Calculated properties

* P migration along O-Si⁴⁺-O at the Si(110)/SiO2 interface under +2.4% strain (model C, around site 5, Si-O-Si angles 129° and 154°): HSE06 (VASP, on a learned potential's structure, mesh: 2) reaction energy ΔE for the diffusion step -0.200 eV